DFT results

Compound & Case & Method & Remark & Relative energy with respect to the wurtzite phase [meV per formula unit] \\
\hline
rs-ZnO with 8.33 cation% Li and 8.33 cation% B & stress-free, one quasi-random Zn40Li4B4O48 cell & LDA & the same calculation in r2SCAN+rVV10 missed its lab check & 187.2 \\
layered hexagonal GaN co-doped with 4.17 cat% Li and 8.33 cat% Ti, held flat & stress-free, one quasi-random Ga42Ti4Li2N48 cell & r²SCAN+rVV10 & not checked against measurements & 374.6 \\
rs-Al0.67Sc0.33N with 2.08 cation% Ca and 2.08 cation% Ti & stress-free, one quasi-random Al30Sc16TiCaN48 cell & PBEsol & the same calculation in r2SCAN+rVV10 missed its lab check & 30.7 \\
rock salt Al0.75Sc0.25N with Si on 4.17% of the cation sites and C on 4.17% of the anion sites & stress-free, one quasi-random Al34Sc12Si2C2N46 cell & r2SCAN & the same calculation in r2SCAN+rVV10 missed its lab check & 252.0 \\